Calculated properties

full-Heusler Co$_{2}$MnGa, Ga$_\text{Co}^{0}$ defect, supercell of 32 atoms by PBEsol → mean density of states in a window of roughly ±0.4 eV centred on E$_{F}$ 0.627 states/eV per atom, spin polarization ratio near the Fermi energy 42.71 %, net spin magnetization integrated over the cell 33.75 Bohr magnetons, maximum local spin moment 2.773 Bohr magnetons
Mo1 S2 Se2 Ti1 (P3m1), V$_\text{Mo}^{0}$ defect (next to 3 S and 3 Se), supercell of 36 atoms by PBE+D3(BJ) → mean density of states in a window of roughly ±0.4 eV centred on E$_{F}$ 0.495 states/eV per atom
C4 Hf3 Zr1 (Pm$\bar{3}$m) by PBE+rVV10L → mean density of states in a window of roughly ±0.4 eV centred on E$_{F}$ 0.148 states/eV per atom, enthalpy of mixing ΔH$_{mix}$ from the Fm$\bar{3}$m end members HfC and ZrC 3.044 meV atom⁻¹
CoNi3Al4 (R-3m), Ru substituting for Co, 1 in 4 by LDA → mean density of states in a window of roughly ±0.4 eV centred on E$_{F}$ 0.501 states/eV per atom
Mo1 Se4 Ta1 (P$\bar{6}$m2), As$_\text{Se}$ defect (next to 3 Ta), substituted fraction x = 1/16 by r2SCAN+rVV10 → mean density of states in a window of roughly ±0.4 eV centred on E$_{F}$ 0.362 states/eV per atom
C15b CaMgNi$_{4}$, Cd$_\text{Mg}$ defect, substituted fraction x = 1/4 by PBE → mean density of states in a window of roughly ±0.4 eV centred on E$_{F}$ 0.929 states/eV per atom
C1 Hf1 N1 Ti1 (Pm), Cl$_\text{C}$ defect (site 3 of 4), with 12.5% chlorine by PBEsol → mean density of states in a window of roughly ±0.4 eV centred on E$_{F}$ 0.323 states/eV per atom
Hf2ZrNb2S10, sheet by RPBE → mean density of states in a window of roughly ±0.4 eV centred on E$_{F}$ 0.303 states/eV per atom
C1 Si3 (P$\bar{4}$m2), Co$_\text{Si}$ defect (next to 2 C), substituted fraction x = 1/24 by PBE → mean density of states in a window of roughly ±0.4 eV centred on E$_{F}$ 0.239 states/eV per atom, spin polarization ratio near the Fermi energy -13.07 %, net spin magnetization integrated over the cell 1.03 Bohr magnetons, maximum local spin moment 0.641 Bohr magnetons
Pd1 Pt1 Si1 (C2/m) by LAK → mean density of states in a window of roughly ±0.4 eV centred on E$_{F}$ 0.317 states/eV per atom
Si2 Ta1 Ti1 (R$\bar{3}$m), Zr$_\text{Ta}$ defect, with 25% zirconium by MS2 → mean density of states in a window of roughly ±0.4 eV centred on E$_{F}$ 0.489 states/eV per atom
Ag4 Li1 Zn3 (Im$\bar{3}$m) by PBE+D3(BJ) → mean density of states in a window of roughly ±0.4 eV centred on E$_{F}$ 0.290 states/eV per atom